Calculated properties

compound  space group  system  method  remark  result
Rh  Fm-3m  free-standing 1.76 nm thick (111) film, 8 atomic layers, with 8 H atoms/nm² adsorbed in an ordered layer on the top face  PBEsol on rescaled r²SCAN geometries  functionals differ widely on its moments  DOS(EF) normalised by the number of atoms in the conductor 1.38 states/(eV atom)
decomposition of surface-bound CH₃CHCH₂ to surface-bound CH₂CHCH₂ and hydrogen adatom on Co(0001)  -  -  RPBE//rev-vdW-DF2  -  activation barrier relative to the adsorbed reactant 0.72 eV; energy of the activated complex relative to the reactant in the gas phase 0.64 eV
In-Ga-Zn oxide (amorphous, 3:2:1 metal atomic ratio)  -  Ga atom (bonded to 5 O; 3.26 Å from the defect) at interstitial H (charge +1; as a hydroxyl; nearest metals Zn at 2.4 Å, Ga at 2.5 Å, In at 2.6 Å, In at 2.9 Å and Ga at 3.0 Å)  HSE06 on r²SCAN geometries  such values missed their lab check; a learned potential made the glass  C_Q (e²qQ/h) of ⁷¹Ga -8.8 MHz
CHCHC(CCH)CHC adsorbate on Ru(101̄5)  -  -  r²SCAN+rVV10//rev-vdW-DF2  the same calculation in rev-vdW-DF2 missed its lab check  E_f (vs. CH₄(g), H₂(g)) 7.00 eV
rutile SnO₂  -  N substituting for O (N_O), neutral, 1 unpaired electron, 1e20 defects/cm³  r²SCAN + T-matrix and Boltzmann transport  this method missed its lab check; leaves out scattering by the defect's spin or reorientation  average rate of phonon scattering by defects at 1.5 THz 0.12 ns⁻¹; average rate of phonon scattering by defects at 2 THz 0.46 ns⁻¹; average rate of phonon scattering by defects at 3 THz 4.1 ns⁻¹; average rate of phonon scattering by defects at 4 THz 6.6 ns⁻¹; average rate of phonon scattering by defects at 6 THz 5.9 ns⁻¹; average rate of phonon scattering by defects at 8 THz 24 ns⁻¹
NbN  P6̄m2  Mo interstitial (Moᵢ)  r²SCAN  not checked against measurements  impurity formation energy of Mo with μ_Mo = E_bulk(Mo) 12.02 eV
amorphous InGaZnO₄ with a surface OH density of 6.9 nm⁻²  -  Cl atom (in Cl3Hf; bonded to Hf; one of 2 alike) of the adsorbed product of the step O-H* + HfCl4 → O-HfCl3* + HCl, coverage 0.86 per nm²  HSE06 ΔSCF on r²SCAN+rVV10 geometries  not checked against measurements; one small patch, and a learned potential made the glass; the surface is metastable, as it has a lower form; the product may have lower forms  Cl 2p3/2 core-level shift with respect to Hf-bound Cl in gaseous HfCl₄ -2.09 eV
monoclinic HfO₂  P2₁/c  vacancy-mediated Zr diffusion on the Hf sublattice, path: the lowest for long-range travel along one line, charge -4  PBEsol  a rival form or path lies close; not checked against measurements  volume of migration, defined as +∂Em/∂p -5.7 Å3; strain derivative of the migration barrier for biaxial strain in the (001) plane (tensile positive) 38 meV/%; strain coefficient of the migration energy under uniaxial tension along [100] 26 meV/%
In-Ga-Zn oxide (amorphous, 3:1:1 metal atomic ratio)  -  O atom (neighbours In at 2.04 Å (which has 5 O), In at 2.08 Å (5 O), In at 2.11 Å (5 O); 2.85 Å from the defect) at an O vacancy holding one H (charge -1; as H on metal; the missing O was bonded to 2 In and 1 Zn; nearest metals In at 1.6 Å, In at 2.1 Å, In at 2.2 Å, Zn at 2.6 Å and Zn at 3.1 Å)  r²SCAN  such values missed their lab check; a learned potential made the glass; it may ionize in a larger cell; metals trap two of the electrons, and in HSE06 such forms are almost never as stable as charge +1  ¹⁷O quadrupolar coupling constant C_Q 4.94 MHz; electric field gradient asymmetry parameter 0.57
bare NiAl(110)  -  C atom (bonded to 3 H and O) of intact adsorbed SiMe3(OMe), coverage 1.08 per nm²  r²SCAN on r²SCAN+rVV10 geometries  -  ground-state QTAIM charge of C 0.37 e
methylated amorphous SiO2 (a model of SiOCH), with 2.8 Si-CH3 and 1.4 OH per nm²  -  reaction [C8H18O3P]* + Ru(tmm)(CO)3 → [C8H18O3P]Ru(tmm)(CO)2* + CO (Ru(tmm)(CO)3 = tricarbonyl(trimethylenemethane)ruthenium) at a full inhibitor layer of octylphosphonic acid (bound by OctPO3H2 + OH* → PC8H18O3* + H2O; 0.7 per nm²), 1.45 nm² cell  r²SCAN+rVV10  not checked against measurements; one patch of a glass that a learned potential made; the slab may have a lower form  final-state energy with products adsorbed, relative to reactants at infinite separation 0.96 eV
NEt3 adsorbed on TiN(111), with a full layer of O in the places of the next N  -  coverage 1.08 per nm², intact  r²SCAN+rVV10  an idealized termination; a bond of the surface opens  total Bader charge summed over the adsorbate atoms, net of nuclear charge 0.18 e; Φ(with adsorbate) − Φ(without adsorbate) -2.63 eV